First-principles data

[ωB97M-V//ωB97X-D3(BJ)] gas-phase fragmentation of precursor ion [C2H5Cl]⁻ (a loose complex) to product ion [CH2Cl]⁻ by neutral loss of CH3, parent molecule: chloroethane (remark: not checked against measurements): 0 K dissociation energy = 3.29 eV
[optB88-vdW//rev-vdW-DF2] Al(CH3)2F adsorbed on the Mo(110) surface (remark: the same calculation in rev-vdW-DF2 missed its lab check on binding energies; a pose with a barely broken bond is lower; some starts fell apart, so it may be short-lived): harmonic-oscillator adsorption free energy at 10 Pa, 200 °C = -0.40 eV, harmonic-oscillator adsorption free energy at 10 Pa, 300 °C = -0.12 eV, harmonic-oscillator adsorption free energy at 10 Pa, 400 °C = 0.15 eV
[PBEsol ΔSCF on r2SCAN+rVV10 geometries] amorphous SiO2 with 4.1 OH per nm², Cl atom (in Cl2Ta; bonded to Ta; accepting an H bond from O) of the adsorbed product of the step O-H* + (O)2TaCl3* → (O)3TaCl2* + HCl (earlier: TaCl5 binds at O-H and loses Cl as HCl, then the grafted group loses Cl as HCl to another O-H), coverage 0.69 per nm² (remark: not checked against measurements; one small patch, and a learned potential made the glass; the surface is metastable, as it has a lower form; the product may have lower forms): ΔBE(Cl 2p3/2) relative to the site-averaged value for Cl bonded to Ta in gas-phase TaCl5 = -1.02 eV
[B2GP-PLYP-D3(BJ)//ωB97X-D3(BJ)] gas-phase dipolar dissociation e⁻ + AlF3(C2H4) → AlF3⁻ + C2H4⁺ + e⁻ (remark: not checked against measurements): reaction threshold energy from thermochemistry at 0 K = 10.03 eV